H–Si–O–Si(O)(O)–F dimers by VASP (PBE, half hole) => O 1s chemical shift -0.26 eV, Si 2p XPS shift of the right-hand atom 4.27 eV
LiPbBr3 [#63] by HSE06 with spin-orbit coupling => offset of the lowest direct bandgap above the fundamental bandgap (HSE06 hybrid functional with spin–orbit interaction) 0.13 eV, spin–orbit lowering of the HSE06 gap E_g 0.63 eV
Ru2ZrSb [I4/mmm] by r²SCAN (remark: the magnetic order is undecided) => magnetic moment per atom 0.2 μB/atom
BaCeAs2 [#166] by HSE06 => calculated minimum direct band gap 1.19 eV